Simulation summary

According to PBEsol ΔSCF on r2SCAN+rVV10 geometries, a C atom (bonded to 3 H and Al; one of 2 alike) of intact adsorbed AlMe3 on bare GaN(10-10) (coverage 1.01 per nm²) (remark: not checked against measurements; partly dissociated, with a bond stretched by over 18%; at best metastable, as a reacted form is lower) has a core-level C 1s binding-energy shift (relative to C bonded to 3 H and Al in gaseous AlMe3) of -1.08 eV. At the transition-state theory with Eckart tunneling on ωB97M-V//ωB97X-D3(BJ) level, the vapor-phase addition of HCHO to MoO2(C5H7O2)2 to form Mo(HCOO)(C5H7O2)2(OH) (acac: acetylacetonate) (remark: not checked against measurements; needs a change of spin, so may be far slower; may be far slower at low pressure; a path in another spin may be far faster) shows a log10 of the rate constant in cm³ molecule⁻¹ s⁻¹ (100 °C, triplet path, high-pressure limit) of -45.5, a log10 of the rate constant in cm³ molecule⁻¹ s⁻¹ (200 °C, triplet path, high-pressure limit) of -38.8, a log10 of the rate constant in cm³ molecule⁻¹ s⁻¹ (300 °C, triplet path, high-pressure limit) of -34.4 and a log10 of the rate constant in cm³ molecule⁻¹ s⁻¹ (400 °C, triplet path, high-pressure limit) of -31.3.